## Sr2Si (space group P6_3/mmc, no. 194)
r2SCAN meta-GGA results
average Sr Bader charge: 1.23 e
average Si Bader charge: -2.47 e

## Sr5Ga9 (space group Cmcm)
r2SCAN meta-GGA results
average Sr Bader charge: 1.30 e
average Ga Bader charge: -0.72 e

## IrCoSi (space group P4/nmm, no. 129)
r2SCAN meta-GGA results
average Co Bader charge: -0.02 e
average Ir Bader charge: -0.86 e
average Si Bader charge: 0.88 e

## Ga3Hf4Sc2N3 (space group C2/c, no. 15)
r2SCAN meta-GGA results
average Sc Bader charge: 1.57 e
average Hf Bader charge: 1.60 e
average Ga Bader charge: -1.17 e
average N Bader charge: -2.00 e

## ScAgTe2 (space group P-42_1m, no. 113)
r2SCAN+rVV10 results
average Ag Bader charge: 0.11 e
average Sc Bader charge: 1.70 e
average Te Bader charge: -0.90 e

## ScRh3In2 (space group Cmmm)
r2SCAN meta-GGA results
average Sc Bader charge: 1.60 e
average Rh Bader charge: -0.91 e
average In Bader charge: 0.56 e

## VMo4Rh5 (space group Pmmm)
r2SCAN meta-GGA results
average V Bader charge: 1.03 e
average Mo Bader charge: 0.66 e
average Rh Bader charge: -0.74 e

## NiMgY2O6 (space group P2_1/c, no. 14)
r2SCAN+U results
average Y Bader charge: 2.24 e
average Mg Bader charge: 1.75 e
average Ni Bader charge: 1.55 e
average O Bader charge: -1.30 e

## Na2LaAcTe4 (space group P2/m)
r2SCAN+rVV10 results
average Na Bader charge: 0.86 e
average La Bader charge: 1.76 e
average Ac Bader charge: 1.90 e
average Te Bader charge: -1.35 e

## FeCu2Ba2F12 (space group P-1, no. 2)
r2SCAN+U results
average Ba Bader charge: 1.77 e
average Cu Bader charge: 1.60 e
average Fe Bader charge: 2.15 e
average F Bader charge: -0.74 e

## In2Ti3HfC2 (space group P3m1, no. 156)
r2SCAN meta-GGA results
average Hf Bader charge: 1.54 e
average Ti Bader charge: 1.49 e
average In Bader charge: -0.84 e
average C Bader charge: -2.17 e

## Sn3MnBa4O12 (space group Im-3m, no. 229)
r2SCAN+U results
average Ba Bader charge: 1.58 e
average Mn Bader charge: 2.02 e
average Sn Bader charge: 2.58 e
average O Bader charge: -1.34 e